DFT results

When K2MgC4 [Pn-3m, #224] is calculated with r2SCAN, the average volume per atom is 20.7 Å3/atom.
We ran r²SCAN+U on NaV2F6 [P312] and found that its average volume per atom is 12.9 Å3/atom.
We ran PBEsol on ScBe5C3F [R3m] and found that its average volume per atom is 8.2 Å3/atom.
We ran r2SCAN on Lu2Hf2O7 [P-1, #2] (spin polarization neglected) and found that its average volume per atom is 12.4 Å3/atom.